DFT results

Within HSE06, rhombohedral Li7NpSe6 (space group No. 146) is found to have a calculated energy gap of 1.35 eV. Within GW (G0W0 from r²SCAN), rhombohedral RbTbS2 (space group No. 166) (remark: 4f levels left out) is found to have a calculated energy gap of 4.00 eV. GeS (space group P4/nmm) was studied in HSE06, where its calculated energy gap equals 1.15 eV. Experimentally, GeS (orthorhombic, Pnma) has a band gap of 1.8 eV. Within HSE06, monoclinic Tl3La2TbS6 (space group No. 12) (remark: 4f levels left out) is found to have a calculated energy gap of 2.37 eV. Within HSE06, K3Tl3CoO8 (space group R-3m) is found to have a calculated energy gap of 1.78 eV. orthorhombic BaCoCm2O5 (space group No. 71) was studied in HSE06, where its calculated energy gap equals 3.07 eV. Within HSE06, monoclinic ordered RuSe0.5S1.5 (space group No. 4) is found to have a calculated energy gap of 1.50 eV. monoclinic Tl3Al7S12 (space group No. 4) was studied in HSE06, where its calculated energy gap equals 3.50 eV. Within HSE06, cubic Sr2HfIrO6 (space group No. 225) is found to have a calculated energy gap of 0.00 eV. PrSc3S6 (space group P21/m) was studied in HSE06 (remark: 4f levels left out), where its calculated energy gap equals 1.43 eV. cubic Cs4Ag3SrF12 (space group No. 229) was studied in HSE06, where its calculated energy gap equals 1.17 eV. Within r²SCAN+rVV10, orthorhombic SrSn3Te4 (space group No. 65) is found to have a calculated energy gap of 0.34 eV. double perovskite La2NiTiO6 was studied in HSE06, where its calculated energy gap equals 4.55 eV. Within HSE06, triclinic SrCa7Mn7CrO21 (space group No. 1) is found to have a calculated energy gap of 0.00 eV. Within HSE06, rhombohedral Cs4AmO6 (space group No. 167) is found to have a calculated energy gap of 2.42 eV. Within HSE06, monoclinic EuFe2Cl8 (space group No. 13) is found to have a calculated energy gap of 1.18 eV. TiNbO4 (space group I41md) was studied in HSE06, where its calculated energy gap equals 1.49 eV. Within HSE06, rhombohedral ZnGa4As4S (space group No. 160) is found to have a calculated energy gap of 1.43 eV. tetragonal Na2BaGeTe4 (space group No. 121) was studied in HSE06, where its calculated energy gap equals 0.72 eV. Within HSE06, tetragonal TlIn4Cl5 (space group No. 87) is found to have a calculated energy gap of 1.98 eV. Within r2SCAN, orthorhombic Sr2Rh2Ir (space group No. 71) is found to have a calculated energy gap of 0.00 eV. tetragonal Np2O2BrCl (space group No. 99) was studied in HSE06, where its calculated energy gap equals 2.37 eV. CsEuP4O12 (space group P21/c) was studied in HSE06, where its calculated energy gap equals 3.66 eV. Within HSE06, monoclinic KUBr6 (space group No. 12) is found to have a calculated energy gap of 2.77 eV.